DFT results

- WMoTe2SSe, sheet: Stillinger-Weber (force field) alloy formation energy referenced to the corresponding WMoS3Se and WMoTe3Se sheets 49.60 meV/atom